Calculated properties

[r²SCAN on HSE06 geometries] HZO (space group Pc), La_Hf-Ta_Hf pair, polar orthorhombic phase, Hf and Zr in alternate (001) planes, charge -1, spin 1/2, about C1 symmetry, nucleus: O with 1 Ta at 2.09 Å, 2 Zr at 2.13 to 2.26 Å and 1 Hf at 2.27 Å, 2.09 Å from the atom with the most spin (remark: in a test radical the isotropic part was over 25% off the all-electron value): Fermi contact hyperfine coupling a_iso of ¹⁷O = -0.24 MHz, anisotropic ¹⁷O hyperfine coupling constant b (A∥ = a + 2b) = -2.13 MHz